| formula | case | functional | remark | spin-up minus spin-down electron count in the atom's Voronoi cell [electrons] |
|---|---|---|---|---|
| monoclinic hafnium oxide | Br at the O position, charge 0, spin 1/2, on the O site with 3 Hf at a mean 2.08 Å, about C1 symmetry, nucleus: Hf with 7 O at 2.04 to 2.23 Å, 3.24 Å from the atom with the most spin | DD-PBE0 on HSE06 geometries | - | 0.034 |
| 4H-silicon carbide | C antisite on the Si site complexed with P at the Si position, 4H polytype, charge 0, spin 1/2, on the quasi-cubic site of Si and the quasi-cubic site of Si, about C1 symmetry, nucleus: Si with 4 C at 1.88 to 1.93 Å, 3.03 Å from the atom with the most spin | DD-PBE0 on HSE06 geometries | this charge is never the stable one | 0.016 |